We ran MACE-MPA-0 (machine-learned potential) on a neutral O vacancy (site 1 of 5) in SiO2 (space group Cmc21) (24-atom cell, O-rich) and found that its formation energy is 5.53 eV.
When a neutral Se self-interstitial in rhombohedral Cd5Hg3S4Se4 (space group R3m, No. 160) (supercell size: 48 atoms, reference: pure elements) is calculated with GGA-PBEsol, the formation energy is 1.23 eV.
When a neutral missing Zr atom (site 2 of 2) in rhombohedral Hf2Zr2MoC5 (space group R3m, No. 160) (supercell size: 30 atoms, reference: pure elements) is calculated with MS-B86bl (remark: doubtful: it includes the strain energy of another functional's geometry), the formation energy is 9.19 eV.
When a neutral missing Rh atom in tetragonal MgRh4NiIn2 (space group P4/mmm, No. 123) (supercell size: 32 atoms, reference: pure elements) is calculated with PET-OMat-S (machine-learned potential), the formation energy is 0.84 eV.
When neutral antisite Al on the Cu sublattice in tetragonal Ru2CuAl3 (space group P4/mmm, No. 123) (supercell size: 24 atoms, reference: pure elements) is calculated with GGA-PBEsol, the formation energy is 0.38 eV.
We ran r²SCAN+D3(BJ)-ATM on a neutral missing N atom (site 5 of 5) in orthorhombic Sc7InN8 (space group Pmmm, No. 47) (supercell size: 32 atoms, reference: pure elements) and found that its formation energy is 2.84 eV.
We ran TM on a neutral missing As atom (site 6 of 8) in rhombohedral In3AlAs4 (space group R3m, No. 160) (supercell size: 48 atoms, reference: pure elements) (remark: doubtful: it includes the strain energy of another functional's geometry) and found that its formation energy is 2.33 eV.
We ran HSE on a neutral B interstitial in Y2Ir4GeSi3 (space group P-4m2) (30-atom cell, from the pure elements) (remark: doubtful: it includes the strain energy of another functional's geometry) and found that its formation energy is 1.20 eV.
When a neutral C vacancy (next to 4 Al and 2 Hf) in HfAlC2 (space group P4/mmm) (32-atom cell, from the pure elements) is calculated with r²SCAN+SOC, the formation energy is -3.18 eV.
We ran GGA-PBEsol on a neutral missing Ga atom (site 3 of 3) in monoclinic In2Ga3AsSb4 (space group Cm, No. 8) (supercell size: 30 atoms, reference: pure elements) (remark: doubtful) and found that its formation energy is 2.00 eV.
When neutral antisite Ta on the Fe sublattice in orthorhombic TaFeAs (space group Pnma, No. 62) (supercell size: 24 atoms, reference: pure elements) is calculated with GGA-PBEsol, the formation energy is 2.19 eV.
We ran r²SCAN-L on a neutral missing Ni atom (site 1 of 4) in rhombohedral Ca3LaNi8 (space group R3m, No. 160) (supercell size: 36 atoms, reference: pure elements) (remark: doubtful: it includes the strain energy of another functional's geometry) and found that its formation energy is 1.31 eV.
When a neutral missing In atom (site 1 of 2) in rhombohedral RbScIn2Cl6 (space group R3, No. 146) (supercell size: 30 atoms, reference: pure elements) is calculated with PET-OMat-S (machine-learned potential), the formation energy is 0.89 eV.
We ran PET-OMat-S (machine-learned potential) on a neutral missing Mo atom (6-fold site) in monoclinic Mo10Si5P (space group C2, No. 5) (supercell size: 32 atoms, reference: pure elements) and found that its formation energy is 1.78 eV.
We ran OFR2 on neutral antisite Cr on the Ta sublattice (site 1 of 3) in trigonal Ta2CrC3 (space group P-3m1, No. 164) (supercell size: 48 atoms, reference: pure elements) (remark: doubtful: it includes the strain energy of another functional's geometry) and found that its formation energy is 1.81 eV.
We ran MACE-MPA-0 (machine-learned potential) on a neutral Zn-on-Pd antisite (site 2 of 7) in Pd14ZnAs (space group Amm2) (32-atom cell, from the pure elements) and found that its formation energy is -1.30 eV.
We ran HSE on a neutral Ta self-interstitial in rhombohedral TiTa3O6 (space group R-3, No. 148) (supercell size: 40 atoms, reference: pure elements) (remark: doubtful: it includes the strain energy of another functional's geometry) and found that its formation energy is 3.34 eV.
We ran SevenNet-0 (machine-learned potential) on a neutral missing Mg atom in orthorhombic MgZn2Te3 (space group Cmc21, No. 36) (supercell size: 24 atoms, reference: pure elements) and found that its formation energy is 2.44 eV.
When a neutral missing In atom (site 2 of 2) in tetragonal In4Ga2P3As3 (space group P-4m2, No. 115) (supercell size: 24 atoms, reference: pure elements) is calculated with vdW-DF-C09 (remark: doubtful: it includes the strain energy of another functional's geometry), the formation energy is 3.00 eV.
When a neutral missing Ga atom in cubic Ir7Ga (space group Fm-3m, No. 225) (supercell size: 32 atoms, chemical potential limit: Ga-rich) is calculated with GGA-PBEsol (remark: doubtful), the formation energy is 2.36 eV.
We ran r²SCAN+SOC on a neutral Ba vacancy (site 2 of 3) in Ba7Bi3O2 (space group I4/mmm) (24-atom cell, from the pure elements) (remark: doubtful: it includes the strain energy of another functional's geometry) and found that its formation energy is 1.30 eV.
We ran PET-OMat-S (machine-learned potential) on a neutral Se self-interstitial in tetragonal Cd3Se2Te (space group I-4m2, No. 119) (supercell size: 30 atoms, reference: pure elements) and found that its formation energy is 1.15 eV.
When neutral antisite Te on the Pb sublattice (next to 3 Se and 3 Te) in rhombohedral Pb4SSeTe2 (space group R-3m, No. 166) (supercell size: 32 atoms, reference: pure elements) is calculated with HSE (remark: doubtful: it includes the strain energy of another functional's geometry), the formation energy is 2.15 eV.
We ran r²SCAN on a neutral missing Ba atom in tetragonal BaYCo2O5 (space group P4/mmm, No. 123) (supercell size: 36 atoms, reference: pure elements) (remark: doubtful: two programs disagree under PBEsol) and found that its formation energy is 5.37 eV.